DFT results

When PtRh2Mg6 [P-3m1] (+1% biaxial strain in the (0001) plane) is calculated with r²SCAN, the εzz (z normal to the (0001) plane) is -0.562 %.